Fe₆ZnSi in P4/mmm by r²SCAN (remark: doubtful: it relaxed to a cell whose proportions differ from the given one's by over 8%) → ΔHf -0.1 eV atom⁻¹
RhCu₂Al in P4/mmm by r²SCAN → ΔHf -0.5 eV atom⁻¹
Cu₂AgSbTe₄ in C2/m by r²SCAN → ΔHf 0.0 eV atom⁻¹
Ta₄GaAlC₂ in P-6m2 by GGA-PBEsol → ΔHf -0.6 eV atom⁻¹
MgHfAsP in P2/m by PET-OMat-S (machine-learned potential) → ΔHf -0.8 eV atom⁻¹
Ca₆NiPd₂In₃ in Cmmm by r²SCAN → ΔHf -0.5 eV atom⁻¹
Sn2P2TeSe in Imm2 by GGA-PBEsol → ΔHf 0.1 eV atom⁻¹
KLiS in P6₃/mmc by HSE06 → ΔHf -1.3 eV atom⁻¹
SrCaCuGa in R3m by GGA-PBEsol → ΔHf -0.3 eV atom⁻¹
MgSnCl₆ in R-3 by HSE06 → ΔHf -1.3 eV atom⁻¹
Ga2AlB2P5 in R3m by HSE06 → ΔHf -0.3 eV atom⁻¹
Zr₄N₄At₃Br in Fmm2 by optB88-vdW (remark: doubtful: it includes the strain energy of another functional's geometry) → ΔHf -1.7 eV atom⁻¹
YSbO₄ in I4₁/a by GGA-PBEsol → ΔHf -2.4 eV atom⁻¹
Be₄ZnSe₅ in I-4m2 by SevenNet-l3i5 (machine-learned potential) → ΔHf -0.8 eV atom⁻¹
Cd₂Al₃InO₈ in R-3m by HSE06 → ΔHf -2.3 eV atom⁻¹
BaAuCd₃ in I4mm by GGA-PBEsol → ΔHf -0.4 eV atom⁻¹
ZrVRu₂ in P4/mmm by GGA-PBEsol → ΔHf -0.3 eV atom⁻¹
Ga₃AlN₂P₂ in Cm by HSE06 → ΔHf -0.4 eV atom⁻¹
TiWS₂Se₂ in Cm by r2SCAN+SOC (remark: doubtful: it includes the strain energy of another functional's geometry) → ΔHf -0.9 eV atom⁻¹
CrGe₄ in Im-3m by r²SCAN → ΔHf 0.3 eV atom⁻¹
BeZn₅Se₆ in P3m1 by r²SCAN → ΔHf -0.8 eV atom⁻¹
BaPd₂Au in R-3m by WC (remark: doubtful: it includes the strain energy of another functional's geometry) → ΔHf -0.5 eV atom⁻¹
Ba2MgSeO6 in Fm-3m by HSE06 → ΔHf -2.1 eV atom⁻¹
Be₃Hg₂ZnSe₆ in P3m1 by MS0 → ΔHf -0.5 eV atom⁻¹
CaYRh₄ in F-43m by LDA (remark: doubtful: it includes the strain energy of another functional's geometry) → ΔHf -0.6 eV atom⁻¹
Fe2Rh6AlGa3 in I4mm by GGA-PBEsol → ΔHf -0.5 eV atom⁻¹
BaAg₂As₂ in I4/mmm by r2SCAN-L → ΔHf -0.5 eV atom⁻¹
ZnIn2 in Cmmm by r2SCAN+D3(BJ) → ΔHf 0.1 eV atom⁻¹
SrSe₃ in P-42₁m by HSE06 → ΔHf -1.1 eV atom⁻¹
Li₂AgPO₄ in I-42m by r²SCAN → ΔHf -2.2 eV atom⁻¹
MoNi₃ in Pm-3n by GGA-PBEsol → ΔHf -0.1 eV atom⁻¹
ZrRh₂Ga in I4/mmm by HSE06 → ΔHf -1.1 eV atom⁻¹